First-principles data

| Compound | Space group | System | Method | Workfunction [eV] |
|---|---|---|---|---|
| PbLaBi3Nb2O11Te | P21/m | (114) surface | r2SCAN | 4.3 |